Calculations on Ga₂InAlAs₄ [P4̄2m] with r2SCAN meta-GGA yield a ρ of 4.995 g/cm^3, a mean NN distance of 2.486 Å, an a of 5.775 Å, a unit cell dimension c of 5.790 Å, an average distance d_avg from Ga to the 4 nearest atoms of 2.474 Å and an average distance d_avg from In to the 4 nearest atoms of 2.601 Å.
Calculations on GaRu₃NiY₄ [Cm] with r2SCAN meta-GGA yield a ρ of 7.141 g/cm^3, a mean NN distance of 2.669 Å, an a of 10.40 Å, a b-axis lattice constant of 4.068 Å, a unit cell dimension c of 9.250 Å and a conventional unit-cell parameter β of 110.7 °.